Computed values

[GGA-PBEsol] orthorhombic SnGeTe3 (Ima2): volume = 31.0 Å^3/atom
[GGA-PBEsol] tetragonal Ba3Mg2 (P4/mmm): volume = 43.3 Å^3/atom